Ta2CoRh3 [P-1] by r²SCAN → calculated band gap 0.0 eV
LaCu2Ga [R-3m] by MACE-MPA-0 (machine-learned potential) → softest optical mode frequency at q = 0 (negative if unstable) 41.14 cm⁻¹
MgGa2PbN4 [Pmm2], at the lattice parameters of MgGa2SnN4 by HSE12 → calculated minimum direct energy gap 1.568 eV
CoPt2Pd [P4/mmm] by HSE → softest optical mode frequency at q = 0 (negative if unstable) 69.84 cm⁻¹
ZnZr2N [R-3m] by PET-OMat-S (machine-learned potential) → softest optical mode frequency at q = 0 (negative if unstable) 118.3 cm⁻¹
Ca2ZrFeO6 [Fm-3m] by r²SCAN+SOC (remark: doubtful: the run may have ended in a false, metastable or unconverged electronic or spin state) → average DOS within approximately ±0.2 eV of the Fermi level 0.391 states/eV per atom, max. atomic spin moment ms 1.796 Bohr magnetons, maximum absolute site-resolved orbital moment m_orb 0.084 Bohr magnetons
V2AlC MAX phase [P63/mmc] by HISS → mean atomic volume 11 Å³/atom
YTiAl4 [F-43m] by r²SCAN → mean atomic volume 18 Å³/atom
K2CaHfS4 [P2/m] by BEEF-vdW → softest optical mode frequency at q = 0 (negative if unstable) 43.13 cm⁻¹
Sc8Zr2ZnHg [I4/mmm] by MACE-MPA-0 (machine-learned potential) → softest optical mode frequency at q = 0 (negative if unstable) 56.38 cm⁻¹
TaNiSi [F-43m], +2% biaxial strain in the (001) plane, other dimensions held by MACE-MPA-0 (machine-learned potential) (remark: without LO-TO splitting) → highest-frequency Γ mode without LO–TO splitting 289 cm⁻¹
AlInWO6 [P312], ε_biax = +2% in the (10-10) plane by PET-OMat-S (machine-learned potential) → energy relative to the unstrained structure 9.772 meV atom⁻¹, average of the two in-plane principal stresses (tension taken as positive) 7.045 GPa